First-principles data

When the intermetallic Mg3BeGa5 (11-22) surface (space group P321, No. 150) (slab: large) is calculated with the study of adsorption in BEEF-vdW (on RPBE's structures), the BEEF-vdW error estimate for E_ads(Cl) is 0.16 eV, the BEEF-vdW uncertainty in the adsorption energy of OH is 0.31 eV and the BEEF-vdW ensemble uncertainty in the adsorption energy difference between Cl and OH is 0.23 eV. We ran the study of adsorption in BEEF-vdW (on RPBE's structures) on the half-Heusler MgPtSb (111) surface (space group F-43m, No. 216) (slab: large) and found that its BEEF-vdW error estimate for E_ads(Cl) is 0.19 eV. We ran the study of adsorption in BEEF-vdW (on RPBE's structures) on a (0001) slab of titanium aluminum boride (Ti2AlB6) (space group P6/mmm, No. 191) (slab: large) and found that its BEEF-vdW error estimate for E_ads(Cl) is 0.16 eV, its BEEF-vdW uncertainty in the adsorption energy of OH is 0.21 eV and its BEEF-vdW ensemble uncertainty in the adsorption energy difference between Cl and OH is 0.07 eV. When the intermetallic MgGaAl (210) surface (space group Pnma, No. 62) (slab: large) is calculated with the study of adsorption in BEEF-vdW (on RPBE's structures), the BEEF-vdW error estimate for E_ads(Cl) is 0.19 eV, the BEEF-vdW uncertainty in the adsorption energy of OH is 0.33 eV and the BEEF-vdW ensemble uncertainty in the adsorption energy difference between Cl and OH is 0.16 eV.